Computed values

According to r2SCAN+rVV10, the band of the antisymmetric deformation of CH3 bonded to N (8 modes per cell) at the reacting site after the step Si-H* + HfCp(NMe2)3 → Si-Hf(C5H5)(NMe2)2* + HNMe2 on H-passivated Si(100)-2×1 surface made up of H–Si–Si–H dimers (supercell cross-section 1.2 nm²) (remark: the product may have lower forms) has a harmonic wavenumber (intensity-weighted mean) of 1473 cm-1 and a harmonic wavenumber with D in place of H of 1057 cm-1.